## rhombohedral MnPt3O8 in R-3m, freestanding sheet, 2L
hybrid DFT (HSE06) results
remark: not the ground state
ionization energy: 8.4 eV

## monoclinic Y6S3Te5Se in Cm
r2SCAN+rVV10 results
remark: doubtful: it includes the strain energy of another functional's geometry
E_form: -1.9 eV per atom